r2SCAN+D4 gives monoclinic Al4AsSb3 [P2_1] an energy of mixing from AlAs and AlSb in the Pa-3 structure of 19.91 meV/atom.